Simulation summary

The reaction N-H* + Ru(tmm)(CO)3 → N-Ru(CO)3(tmm·H)* (with one of the surface's NH2 pulled off it and onto the Ru in the product's settled form, so that the unit has no bond to the surface; Ru(tmm)(CO)3 = tricarbonyl(trimethylenemethane)ruthenium) on AlN(0001), with NH2 on three in four of the top Al atoms and NH3 on the rest (1.00 nm² cell) was studied in HSE06-D3(BJ)//r2SCAN+rVV10 (remark: r2SCAN+rVV10 missed its lab check on barriers; a lower path may exist; other bonds change too; the polar slab has an unscreened field), where its ΔE‡ (from the adsorbed state) equals 2.70 eV and its transition-state energy relative to the separated reactants equals 2.17 eV.
The reaction GeH3CH3(g) → GeH2CH3* + H* (dissociative adsorption) at the two atoms of one dimer (bare Si and bare Si) on otherwise Cl-terminated Si(001)-(2×1) (slab model with a 2.36 nm² lateral cell) was studied in rev-vdW-DF2//r2SCAN+rVV10 (remark: r2SCAN+rVV10 missed its lab check on barriers), where its transition-state energy relative to the adsorbed state equals 0.29 eV, its transition-state energy relative to the separated reactants equals -0.50 eV and its barrier for the reverse reaction equals 1.93 eV.
Within r2SCAN on r2SCAN+rVV10 geometries, the reaction Hf-O + H2O → Hf-OH + H-O of one molecule with one Hf-O bond in HfO2 in non-crystalline form (one typical bond, r = 2.48 Å, θ(Hf–O–Hf) = 96°/138° to it, nearest neighbors of attacked Hf: 7 O, of leaving O: 3 Hf) (remark: barely checked against measurements; a learned potential made the glass; other bonds change too; probably about 0.2 eV too low, to judge by coupled cluster on molecules; the search is unsure in glasses with a metal; includes the molecule's move from another atom, where it may react more easily; next to no barrier is left with zero-point energy) is found to have an activation barrier ΔE‡ referenced to the molecule's most stable precursor state at the bond of 0.02 eV.
The reaction Cl* + GeH4 → H* + GeH3Cl on Si0.5Ge0.5(100)(2×1) at 1 ML Cl coverage (one Cl on each dimer atom) (1.22 nm² of surface per supercell) was studied in optB88-vdW//r2SCAN+rVV10 (remark: r2SCAN+rVV10 missed its lab check on barriers; one random arrangement of the alloy), where its ΔE‡ (from the adsorbed state) equals 1.28 eV and its transition-state energy relative to the separated reactants equals 1.08 eV.
Within ωB97M-V//r2SCAN+rVV10, the reaction O-SiHCl2* + H2O → O-SiHCl(OH)* + HCl (co-reactant's ligand exchange; following O-H* + SiHCl3 → O-SiHCl2* + HCl; the grafted Si is bonded to one O of the surface) on amorphous SiO2 with 4.1 OH per nm² (1.45 nm² cell) (remark: r2SCAN+rVV10 missed its lab check on barriers; one patch of a glass that a learned potential made) is found to have a transition-state energy relative to the adsorbed state of 0.60 eV, a transition-state energy relative to the separated reactants of 0.08 eV, an Ea,rev (from adsorbed products) of 0.64 eV and an effective energy barrier including the desorption step (largest climb from any state to any later state) of 0.68 eV.
Within rev-vdW-DF2//r2SCAN+rVV10, the reaction N-H* + SiH2(NEt2)2 → N-SiH2(NEt2)* + HNEt2 (SiH2(NEt2)2 = bis(diethylamino)silane) on a-Si3N4 with 4.3 NH2/nm² and 4.3 NH/nm² (2.33 nm² of surface per supercell) (remark: r2SCAN+rVV10 missed its lab check on barriers; its edge-sharing tetrahedra may be unusually reactive; one patch of a glass that a learned potential made; the slab has a lower form) is found to have a ΔE‡ (from the adsorbed state) of 1.30 eV and a transition-state energy relative to the separated reactants of 0.50 eV.
The reaction H* + H* → H2(g) (recombinative desorption) at the two atoms of one dimer (Ge-H and Ge-H) on otherwise clean Ge(001)-2×1 (2.56 nm² cell) was studied in rev-vdW-DF2//r2SCAN+rVV10 (remark: r2SCAN+rVV10 missed its lab check on barriers; a higher saddle may lie on the way; other bonds change too; the surface rearranged as it relaxed), where its ΔE‡ equals 1.70 eV and its Ea,rev (from adsorbed products) equals 0.94 eV.
Within optB88-vdW//r2SCAN+rVV10, the reaction [C5H7O2]* + Ru(EtCp)2 → EtCp* + [C5H7O2]Ru(EtCp)* (Ru(EtCp)2 = bis(ethylcyclopentadienyl)ruthenium) at a full inhibitor layer of acetylacetone (enol) (bound by Hacac + OH* → C5H7O2* + H2O; 3.6 per nm²) on amorphous Al2O3 with 7.2 OH per nm² (1.11 nm² cell) (remark: not checked against measurements; a surface atom is drawn up, over an unknown barrier; crowded by its periodic images; from a constrained structure, not a true saddle; one patch of a glass that a learned potential made; the slab has a lower form) is found to have a ΔE‡ (from the adsorbed state) of 4.04 eV.
Within PBE0-D3(BJ) on r2SCAN+rVV10 geometries, the reaction Al-O + H2O → Al-OH + H-O of one molecule with one Al-O bond in Al3O3N in non-crystalline form (attack on Al bonded to 3 O and 1 N, at one 1.74 Å bond chosen for a low-energy TS, the leaving O linking 3 Al with angles of 117° and 126° to that bond) (remark: barely checked against measurements; a learned potential made the glass; other bonds change too; probably about 0.2 eV too low, to judge by coupled cluster on molecules; the search is unsure in glasses with a metal; includes the molecule's move from another atom, where it may react more easily; the attacked bond doesn't fully break) is found to have an activation barrier ΔE‡ referenced to the molecule's most stable precursor state at the bond of 0.73 eV.
Within r2SCAN+rVV10, the reaction [C2H3O2]* + MoF6 → F* + [C2H3O2]MoF5* at a full inhibitor layer of acetic acid (bound by AcOH → C2H3O2* + ½ H2; 7.4 per nm²), less one molecule per cell, on clean (110) surface of tungsten (1.48 nm² of surface per supercell) (remark: not checked against measurements; from a constrained structure, not a true saddle; its electronic state is in doubt; the adsorbed precursor is ionized, so this holds only at about one per cell) is found to have a ΔE‡ (from the adsorbed state) of 2.68 eV.